Calculated properties

Compound & Symmetry & Theory & Result \\
\hline
ε-titanium hydride & - & r²SCAN & ρ$_{ph}$(300 K) along the best-conducting direction (r2SCAN) 21.78 μΩ·cm; resistivity anisotropy ρ$_{max}$/ρ$_{min}$ (r2SCAN) 1.09; phonon contribution to the resistivity at 77 K (Ziman formula, r2SCAN meta-GGA) 3.21 μΩ·cm; phonon-limited (1/ρ)(dρ/dT) at T = 300 K from r2SCAN 0.391 % per K; Drude momentum relaxation time at T = 300 K calculated with r²SCAN 20.0 fs; Drude plasma frequency calculated with r2SCAN 3.26 eV \\
YbGa$_{3}$ & Pm$\bar{3}$m & r²SCAN & ρ$_{ph}$(300 K) along the best-conducting direction (r2SCAN) 13.30 μΩ·cm; resistivity anisotropy ρ$_{max}$/ρ$_{min}$ (r2SCAN) 1; electron-phonon resistivity at 77 K in the Ziman approximation 2.60 μΩ·cm; phonon-limited (1/ρ)(dρ/dT) at T = 300 K from r2SCAN 0.348 % per K; Drude momentum relaxation time at T = 300 K calculated with r²SCAN 14.2 fs; Drude plasma frequency calculated with r2SCAN 5.09 eV \\
Zr$_{6}$CoSb$_{2}$ & P$\bar{6}$2m & r²SCAN & ρ$_{ph}$(300 K) along the best-conducting direction (r2SCAN) 26.62 μΩ·cm \\
MgAuSb & F$\bar{4}$3m & r²SCAN & ρ$_{ph}$(300 K) along the best-conducting direction (r2SCAN) 26.98 μΩ·cm; resistivity anisotropy ρ$_{max}$/ρ$_{min}$ (r2SCAN) 1; phonon contribution to the resistivity at 77 K (Ziman formula, r2SCAN meta-GGA) 5.14 μΩ·cm; phonon-limited (1/ρ)(dρ/dT) at T = 300 K from r2SCAN 0.35 % per K; Drude momentum relaxation time at T = 300 K calculated with r²SCAN 29.0 fs; Drude plasma frequency calculated with r2SCAN 2.50 eV \\
Ba$_{2}$IrH$_{4}$ & I4/mmm & r²SCAN & ρ$_{ph}$(300 K) along the best-conducting direction (r2SCAN) 12.88 μΩ·cm; resistivity anisotropy ρ$_{max}$/ρ$_{min}$ (r2SCAN) 9.93; phonon contribution to the resistivity at 77 K (Ziman formula, r2SCAN meta-GGA) 3.58 μΩ·cm; phonon-limited (1/ρ)(dρ/dT) at T = 300 K from r2SCAN 0.376 % per K; Drude momentum relaxation time at T = 300 K calculated with r²SCAN 28.7 fs; Drude plasma frequency calculated with r2SCAN 3.05 eV \\
LiPdIn$_{2}$ & Fm$\bar{3}$m & r²SCAN & ρ$_{ph}$(300 K) along the best-conducting direction (r2SCAN) 9.59 μΩ·cm; resistivity anisotropy ρ$_{max}$/ρ$_{min}$ (r2SCAN) 1; phonon contribution to the resistivity at 77 K (Ziman formula, r2SCAN meta-GGA) 1.96 μΩ·cm; phonon-limited (1/ρ)(dρ/dT) at T = 300 K from r2SCAN 0.35 % per K; Drude transport lifetime τ$_{tr}$ at T = 300 K 10.3 fs; Drude plasma frequency calculated with r2SCAN 7.03 eV \\
BaTlSn & P3m1 & r²SCAN & ρ$_{ph}$(300 K) along the best-conducting direction (r2SCAN) 84.46 μΩ·cm; resistivity anisotropy ρ$_{max}$/ρ$_{min}$ (r2SCAN) 1.12; electron-phonon resistivity at 77 K in the Ziman approximation 20.92 μΩ·cm; phonon-limited (1/ρ)(dρ/dT) at T = 300 K from r2SCAN 0.34 % per K; Drude momentum relaxation time at T = 300 K calculated with r²SCAN 5.2 fs; Drude plasma frequency calculated with r2SCAN 3.29 eV \\
NaCd$_{3}$ & Pm$\bar{3}$m & r²SCAN & ρ$_{ph}$(300 K) along the best-conducting direction (r2SCAN) 10.42 μΩ·cm; resistivity anisotropy ρ$_{max}$/ρ$_{min}$ (r2SCAN) 1; phonon contribution to the resistivity at 77 K (Ziman formula, r2SCAN meta-GGA) 2.42 μΩ·cm; phonon-limited (1/ρ)(dρ/dT) at T = 300 K from r2SCAN 0.34 % per K; Drude momentum relaxation time at T = 300 K calculated with r²SCAN 7.0 fs; Drude plasma frequency calculated with r2SCAN 8.20 eV \\
La$_{2}$TlH$_{2}$ & I4/mmm & r²SCAN & ρ$_{ph}$(300 K) along the best-conducting direction (r2SCAN) 47.29 μΩ·cm \\
TiVB2 & Amm2 & r²SCAN & ρ$_{ph}$(300 K) along the best-conducting direction (r2SCAN) 8.10 μΩ·cm \\
D022 TaPt3 & I4/mmm & r²SCAN & ρ$_{ph}$(300 K) along the best-conducting direction (r2SCAN) 9.50 μΩ·cm; resistivity anisotropy ρ$_{max}$/ρ$_{min}$ (r2SCAN) 1.49; phonon contribution to the resistivity at 77 K (Ziman formula, r2SCAN meta-GGA) 2.18 μΩ·cm; phonon-limited (1/ρ)(dρ/dT) at T = 300 K from r2SCAN 0.352 % per K; Drude transport lifetime τ$_{tr}$ at T = 300 K 18.9 fs; Drude plasma frequency calculated with r2SCAN 4.61 eV \\
Zr$_{3}$Sn & Pm$\bar{3}$m & r²SCAN & ρ$_{ph}$(300 K) along the best-conducting direction (r2SCAN) 60.44 μΩ·cm; resistivity anisotropy ρ$_{max}$/ρ$_{min}$ (r2SCAN) 1; phonon contribution to the resistivity at 77 K (Ziman formula, r2SCAN meta-GGA) 12.10 μΩ·cm; phonon-limited (1/ρ)(dρ/dT) at T = 300 K from r2SCAN 0.35 % per K; Drude momentum relaxation time at T = 300 K calculated with r²SCAN 4.8 fs; Drude plasma frequency calculated with r2SCAN 4.10 eV \\
CaYCdIn & F-43m & r²SCAN & ρ$_{ph}$(300 K) along the best-conducting direction (r2SCAN) 20.25 μΩ·cm; resistivity anisotropy ρ$_{max}$/ρ$_{min}$ (r2SCAN) 1; phonon contribution to the resistivity at 77 K (Ziman formula, r2SCAN meta-GGA) 4.09 μΩ·cm; phonon-limited (1/ρ)(dρ/dT) at T = 300 K from r2SCAN 0.35 % per K; Drude momentum relaxation time at T = 300 K calculated with r²SCAN 15.3 fs; Drude plasma frequency calculated with r2SCAN 3.98 eV \\
MgCu2 & Fd-3m & r²SCAN & ρ$_{ph}$(300 K) along the best-conducting direction (r2SCAN) 4.67 μΩ·cm; resistivity anisotropy ρ$_{max}$/ρ$_{min}$ (r2SCAN) 1; phonon contribution to the resistivity at 77 K (Ziman formula, r2SCAN meta-GGA) 0.71 μΩ·cm; phonon-limited (1/ρ)(dρ/dT) at T = 300 K from r2SCAN 0.365 % per K; Drude momentum relaxation time at T = 300 K calculated with r²SCAN 17.5 fs; Drude plasma frequency calculated with r2SCAN 7.74 eV \\
Ca$_{3}$PdPt$_{2}$Cd$_{3}$ & P$\bar{6}$2m & r²SCAN & ρ$_{ph}$(300 K) along the best-conducting direction (r2SCAN) 10.23 μΩ·cm; resistivity anisotropy ρ$_{max}$/ρ$_{min}$ (r2SCAN) 1.21; phonon contribution to the resistivity at 77 K (Ziman formula, r2SCAN meta-GGA) 2.14 μΩ·cm; phonon-limited (1/ρ)(dρ/dT) at T = 300 K from r2SCAN 0.348 % per K; Drude transport lifetime τ$_{tr}$ at T = 300 K 21.7 fs; Drude plasma frequency calculated with r2SCAN 4.56 eV \\
LaSiH & Cmcm & r²SCAN & ρ$_{ph}$(300 K) along the best-conducting direction (r2SCAN) 24.27 μΩ·cm; resistivity anisotropy ρ$_{max}$/ρ$_{min}$ (r2SCAN) 1.96; phonon contribution to the resistivity at 77 K (Ziman formula, r2SCAN meta-GGA) 4.19 μΩ·cm; temperature coefficient of resistivity (TCR) due to electron-phonon scattering at 300 K 0.42 % per K; Drude momentum relaxation time at T = 300 K calculated with r²SCAN 20.3 fs; Drude plasma frequency calculated with r2SCAN 2.65 eV \\